DFT results

- orthorhombic LaAg(CO₃)₂ (space group Pmc2₁): r2SCAN+rVV10 density 4.92 g/cm³, energy above competing phases 26 meV/atom, cohesive energy 5.96 eV/atom
- tetragonal Ca₂Pt₇HgP₃ (space group I4̄m2): r2SCAN meta-GGA density 12.92 g/cm³, energy above competing phases 14 meV/atom, cohesive energy 5.04 eV/atom, states at Fermi level 0.33 per eV per atom
- parkerite-type Rh₃Bi₂S₂: r2SCAN+rVV10 density 9.58 g/cm³, energy above competing phases 23 meV/atom, cohesive energy 4.53 eV/atom, states at Fermi level 0.42 per eV per atom
- tetragonal CaMnGe (space group P4/nmm): r2SCAN meta-GGA density 4.34 g/cm³, energy above competing phases -94 meV/atom, cohesive energy 3.69 eV/atom
- monoclinic Nb₂Te₃ (space group C2/m): r2SCAN meta-GGA density 6.97 g/cm³
- Ca16Cr15MoO48 (space group P-1): r2SCAN+U density 4.47 g/cm³, energy above competing phases 40 meV/atom
- cubic Laves phase LaAl₂: r2SCAN meta-GGA density 4.78 g/cm³, energy above competing phases -65 meV/atom, cohesive energy 4.25 eV/atom, states at Fermi level 0.61 per eV per atom [experimental value: density = 4.74 g/cm³ (X-ray density)]
- hexagonal ZrTa₂B₆ (space group P6/mmm): r2SCAN meta-GGA density 10.11 g/cm³, cohesive energy 7.34 eV/atom, states at Fermi level 0.24 per eV per atom
- LaB2O4Cl (space group P-1): r2SCAN+rVV10 density 4.04 g/cm³, energy above competing phases 8 meV/atom, cohesive energy 6.70 eV/atom
- hexagonal CaZn₂ (space group P6₃/mmc): r2SCAN meta-GGA density 4.87 g/cm³, energy above competing phases 21 meV/atom, cohesive energy 1.97 eV/atom, states at Fermi level 0.43 per eV per atom
- NiGe2Te2O12 (space group P-1): r2SCAN+U density 5.44 g/cm³
- hexagonal Sm₂RhGe₃ (space group P6₃/mmc): r2SCAN meta-GGA density 8.20 g/cm³, energy above competing phases -12 meV/atom, states at Fermi level 0.27 per eV per atom